Calculations on Si/Ti-terminated C54-TiSi2(131) (axes a < b < c) with adsorbed cyclo[CH(SiI2)CHCHCHCH] with rev-vdW-DF2 (remark: some starts fell apart, so it may be short-lived) yield a d_Si–C of the adsorbed species of 1.95 Å and a longest intra-adsorbate C-C bond length of 1.56 Å.